Simulation summary

Q: What does DFT-PBEsol give for Ta3Ga2 in P4/mbm (r2SCAN structure)?
A: The Sharvin conductance per unit area through the (001) plane is 0.553 ×10¹⁵ S/m², the Sharvin conductance per unit area through the (100) plane is 0.334 ×10¹⁵ S/m², the Sharvin conductance per unit area through the (110) plane is 0.316 ×10¹⁵ S/m², the Sharvin conductance per unit area through the (101) plane is 0.506 ×10¹⁵ S/m² and the Sharvin conductance per unit area through the (111) plane is 0.473 ×10¹⁵ S/m².

Task: estimate the r2SCAN+rVV10 result for polar orthorhombic (Pca21) HfO2 with Ni on 9.38% of the cation sites and compensating vacancies on 4.69% of the O sites (stress-free, one quasi-random Hf29Ni3O61 cell, uniform polarization reversal through the tetragonal structure) (remark: not checked against measurements; probably an upper bound; an electronic state is unsure).
Answer: barrier height for polarization switching 43.6 meV per formula unit